DFT results

Crystal, Symmetry, Method, Electron effective mass [electron masses]
CsIrTe2, P-3m1, HSE06 hybrid DFT, 0.35